Simulation summary

| crystal | symmetry | functional | density of states within about 0.2 eV of the Fermi energy [states/eV per atom] |
|---|---|---|---|
| CdPdSr$_{2}$ | P4/mmm | r²SCAN | 0.554 |
| Al$_{2}$Cu$_{3}$PdZr$_{2}$ | P3m1 | LDA | 0.420 |